First-principles data

compound  space group  case  experiment  functional  remark  result
Al1 Ge1 O3  P3̄1m  gap: HSE06, wavelength: 193, thickness: 500  -  r²SCAN with independent particles and HSE06's gap, where absorption reaches 1 per μm  -  photon energy at which absorption reaches 1 per μm 5.07 eV
In3 Pt2 Sc3  Cmcm  -  -  r²SCAN, from the optical spectrum  -  plasma energy of the free electrons 3.28 eV
Tl4PbTe3  I4/mcm  -  -  r²SCANh  -  magnetic moment 0.00 μB/atom
YIrGe2  Immm  -  -  r2SCAN meta-GGA  -  bulk modulus 134 GPa
Mn2 S4 Tl1  P2/m  -  -  r2SCAN meta-GGA  -  largest atomic moment 3.48 μB; magnetisation 0.51 T; size of the spin polarisation at Fermi level 100 %; lead of parallel spins over the best other order 5 meV per magnetic atom
Ce1 O4 Sr2  Pbam  -  -  perturbation theory (r²SCAN)  -  electronic permittivity, as AMSET was given it 4.1
Ca2ZnSe2S  Cmc21  temperature: 300  -  DFT (PBEsol)  -  lattice thermal conductivity in its best direction at 300 K by the Boltzmann equation in PBEsol 2.63 W/(m K); mean lattice thermal conductivity with one isotope of each element at 300 K by the Boltzmann equation in PBEsol 2.21 W/(m K); share of the heat-carrying phonons' scattering that is by four-phonon collisions at 300 K by the Boltzmann equation in PBEsol 12.1 %; free path beyond which half of the heat is carried at 300 K by the Boltzmann equation in PBEsol 22.3 nm; lattice thermal conductivity along a at 300 K by the Boltzmann equation in PBEsol 1.73 W/(m K); lattice thermal conductivity along b at 300 K by the Boltzmann equation in PBEsol 2.22 W/(m K)
Ho4 Mg1 S7  Cm  -  -  HSE06 hybrid DFT  4f levels left out  theoretical least direct gap 2.18 eV
Cu2 O3  R3̄c  -  -  r²SCAN+U  without scattering by spins  lattice thermal conductivity along a at 300 K by the Boltzmann equation in r2SCAN+U 30.66 W/(m K); lattice thermal conductivity along b at 300 K by the Boltzmann equation in r2SCAN+U 30.66 W/(m K); lattice thermal conductivity along c at 300 K by the Boltzmann equation in r2SCAN+U 35.28 W/(m K); lattice thermal conductivity in its best direction at 300 K by the Boltzmann equation in r2SCAN+U 35.28 W/(m K); mean lattice thermal conductivity with one isotope of each element at 300 K by the Boltzmann equation in r2SCAN+U 32.75 W/(m K)
chalcopyrite CdSnAs₂  -  -  Young's modulus 75 GPa  r2SCAN meta-GGA  -  shear modulus 26 GPa; Young's modulus 67 GPa
Nd3 P1 S3  R3c  -  -  r2SCAN meta-GGA  -  volume 23.0 Å³/atom
Ge1 In2 S1  I4̄2d  -  -  HSE06 with spin-orbit coupling where it matters, averaged at 300 K, over all directions  -  mean hole mass in HSE06 1.18 mₑ
Rb3 Sb1 Se4  Pnma  -  -  r²SCAN+rVV10  -  bulk modulus 16 GPa
In1 Nd1 O4 Sr1(100)  I4mm  -  -  r2SCAN meta-GGA  perhaps lowered by a distortion  surface energy 0.86 J/m2
Mg6 N8 Se1 W1  Pm  -  -  time-dependent r²SCAN  -  main peak of electron energy loss by TDDFT 19.6 eV
Co4 Fe1 Ga1(011̄2)  P3m1  -  -  r2SCAN meta-GGA  -  surface energy 2.13 J/m2
Pd4ZnAl3  R3  -  -  r2SCAN meta-GGA  -  magnetic moment 0.00 μB/atom
ThHfN2  R-3m  -  -  the bands' velocities (r²SCAN, with PBEsol's spin-orbit correction)  -  plasma energy in r2SCAN, with any correction for spin-orbit coupling 4.81 eV
Ca1 In6 Pt4  I4̄2m  -  -  Ziman's formula (on r²SCAN's electron-phonon coupling, with PBEsol's spin-orbit correction)  -  rise of the phonon-limited resistivity with temperature at 300 K in r2SCAN, with any correction for spin-orbit coupling 0.346 % per K
Ni1 Pd1 Si2  P2₁/m  -  -  DFT (PBEsol)  -  resistivity at 300 K of a square wire 8 nm wide 22.4 μΩ cm
K2 Mo1 O4  C2/m  -  -  r2SCAN meta-GGA  -  shear modulus 11 GPa; Young's modulus 29 GPa
ordered Hf₀.₃₇₅Zr₀.₆₂₅N  P6̄m2  -  -  r²SCAN, quasi-harmonic to first order  -  mean linear thermal expansion at 300 K by r2SCAN 6.3 10⁻⁶/K; mean linear thermal expansion from 300 to 1000 K by r2SCAN 7.5 10⁻⁶/K; mean Grüneisen parameter at 300 K by r2SCAN 1.82; thermal pressure coefficient at 300 K by r2SCAN 4.96 MPa/K
As16 S17(102)  P1  -  -  r²SCAN+rVV10  perhaps lowered by a distortion  surface energy 0.18 J/m2
Ir3 Th7  P6₃mc  -  -  r2SCAN meta-GGA  -  phonon-limited resistivity at 300 K along the best direction 252.46 μΩ cm